Computed values

Compound, Space group, Case, Functional, Work function φ [eV]
Nb2CuSi2, Immm, "(100) facet, 3.7 Å thick film", PBEsol, 4.23
Rh2Sn, Pnma, "(110) facet, 5.0 Å thick film", HSE06, 4.45
Sc5Ir4In, P4/mmm, "(101) facet, 9.2 Å thick film", vdW-DF3-opt1, 3.88
La2PtAl, R3m, "(11-20) facet, 6.8 Å thick film", HSE06, 3.23
Ti4NiGaN2, P-6m2, "(11-20) facet, 5.9 Å thick film", PBEsol, 3.27
CaMg2Zn9, C2/m, "(100) surface, 12.7 Å film", BEEF-vdW, 4.37
Nb5Mo4Al, P4/mmm, "(101) facet, 9.5 Å thick film", r2SCAN+SOC, 3.74
La5YIn6, Immm, "(001) facet, 8.2 Å thick film", r2SCAN+D3(BJ)+SOC, 3.13